{"compound": "clean (-111)-oriented monoclinic HfO2 surface", "system": "O atom (in C5H7O2; bonded to C, and to Hf of the surface; one of 2 alike) of reacted acetylacetone (enol) (split into C5H7O2 (on Hf) and H (on O)), coverage 0.76 per nm²", "method": "r2SCAN on r2SCAN+rVV10 geometries", "remark": "other products may be lower", "Bader charge of O (ground state) [e]": -1.25, "Bader charge of O (with the core hole, counting its charge) [e]": -0.74, "adsorbate's gain of Bader electrons with the core hole (which overstates the charge transfer)": 0.20, "range of the initial-state O 1s shifts over the like atoms (highest less lowest) [eV]": 0.12}